Computed values

| formula | symmetry | case | theory | volume [Å³ per atom] |
|---|---|---|---|---|
| orthorhombic ordered In$_{0.5}$Ga$_{0.5}$Te | I222, no. 23 | (010) plane strained biaxially by +1% | r2SCAN+SOC | 31.4 |